Calculated properties

Task: estimate the HSE06 result for a W atom occupying a Mo lattice site in rhombohedral Ni2MoSi3 [R3m, No. 160] (1 of 4 replaced) (remark: doubtful: it includes the strain energy of another functional's geometry).
Answer: ΔE_sub 0.38 eV

Task: estimate the PBEsol result for Ru substituting for Rh in KSrRhH6 [F-43m] (1 in 8).
Answer: ΔE_sub 2.27 eV

Task: estimate the r²SCAN result for a Bi atom occupying a Pb lattice site in monoclinic SnPbSr2O6 [P2_1/c, No. 14] (1 of 4 replaced).
Answer: ΔE_sub 0.12 eV

Q: What does PET-OMat-S (machine-learned potential) give for a Li atom occupying a Pd lattice site (13-fold site) in tetragonal Pd3Ge [I4/mcm, No. 140] (1 of 24 replaced)?
A: The ΔE_sub is -0.36 eV.

Q: What does MACE-MPA-0 (machine-learned potential) give for an Ir atom occupying a Co lattice site in tetragonal ZnNi2Co [I4/mmm, No. 139] (1 of 8 replaced)?
A: The ΔE_sub is -0.01 eV.

Task: estimate the rev-vdW-DF2 result for an Ir atom occupying a Pt lattice site in rhombohedral Al4Pt3Rh [R3, No. 146] (1 of 12 replaced) (remark: doubtful: it includes the strain energy of another functional's geometry).
Answer: ΔE_sub 0.54 eV

Task: estimate the SevenNet-l3i5 (machine-learned potential) result for a Bi atom occupying a Cu lattice site in tetragonal CuPN2 [I-42d, No. 122] (1 of 8 replaced).
Answer: ΔE_sub 3.36 eV

Task: estimate the HSE06 result for a Pb atom occupying an As lattice site in a sheet of AsP (1 of 16 replaced) (remark: doubtful: a missing or small moment may come from starting with too little spin, or none).
Answer: ΔE_sub 1.49 eV

Q: What does r²SCAN give for a N atom occupying an O lattice site (6-fold site) in tetragonal NbSr6O8 [I4/mmm, No. 139] (1 of 16 replaced)?
A: The ΔE_sub is 3.20 eV.

Q: What does PBEsol give for a Pb atom occupying an In lattice site in monoclinic InAg3 [C2/m, No. 12] (1 of 8 replaced)?
A: The ΔE_sub is 0.73 eV.

Q: What does PBEsol+D3(BJ) give for a Se atom occupying a Sb lattice site in orthorhombic K4Cu2SbBi [Amm2, No. 38] (1 of 4 replaced) (remark: doubtful: it includes the strain energy of another functional's geometry)?
A: The ΔE_sub is -0.83 eV.

Task: estimate the HSE06 result for a Co atom occupying a Ni lattice site in cubic NiV7 [Im-3m, No. 229] (1 of 4 replaced).
Answer: ΔE_sub 0.07 eV

Q: What does PET-OMat-S+D3(BJ) (machine-learned potential) give for a Br atom occupying a S lattice site (site 1 of 3) in hexagonal LuLa3BeS7 [P6_3, No. 173] (1 of 14 replaced)?
A: The ΔE_sub is 0.19 eV.

Task: estimate the HSE06 result for a S atom occupying a N lattice site (site 3 of 7) in rhombohedral In2Sc3Y2N7 [R3m, No. 160] (1 of 21 replaced) (remark: doubtful: it includes the strain energy of another functional's geometry).
Answer: ΔE_sub 0.69 eV

Task: estimate the TM result for a Ge atom occupying a Si lattice site in monoclinic Be2Si2P3As [C2, No. 5] (1 of 16 replaced) (remark: doubtful: it includes the strain energy of another functional's geometry).
Answer: ΔE_sub 0.37 eV

Q: What does HSE06 give for a Li atom occupying a Cu lattice site in monoclinic CuCa4 [Cc, No. 9] (1 of 6 replaced)?
A: The ΔE_sub is 0.11 eV.

Task: estimate the PBEsol result for a Bi atom occupying a Ti lattice site (site 2 of 2) in D024 Pt3Ti (1 of 12 replaced).
Answer: ΔE_sub 3.79 eV

Q: What does r2SCAN+SOC give for Zn substituting for Al in IrCuAl2 [Fm-3m] (1 in 16)?
A: The ΔE_sub is 0.83 eV.

Task: estimate the LDA result for As substituting for Se (site 3 of 3) in Cd4Se3Te [Pm] (1 in 12) (remark: doubtful: it includes the strain energy of another functional's geometry).
Answer: ΔE_sub 1.80 eV

Q: What does PET-MAD-S 1.6 (machine-learned potential) give for a Sb atom occupying a Bi lattice site in cubic BiAuPd2 [Fm-3m, No. 225] (1 of 8 replaced)?
A: The ΔE_sub is -0.49 eV.

Q: What does r2SCAN+rVV10 give for a Hf atom occupying a Zr lattice site in monoclinic Mo2ZrO8 [C2/m, No. 12] (1 of 4 replaced) (remark: doubtful: the cells may differ in a second way, such as a distortion that only some of them made, so their differences needn't come from the stated change)?
A: The ΔE_sub is 0.08 eV.

Q: What does PET-OMat-S (machine-learned potential) give for a Hg atom occupying an In lattice site (site 1 of 2) in tetragonal In5Ti2 [P4/mbm, No. 127] (1 of 20 replaced)?
A: The ΔE_sub is 0.19 eV.

Q: What does r²SCAN give for a Ga atom occupying a Ge lattice site in orthorhombic Cd2GeAs4 [Pnma, No. 62] (1 of 4 replaced)?
A: The ΔE_sub is -0.19 eV.

Task: estimate the PET-OMat-S (machine-learned potential) result for W substituting for Ta in Zr3TaSi2 [Fmm2] (1 in 6).
Answer: ΔE_sub 0.73 eV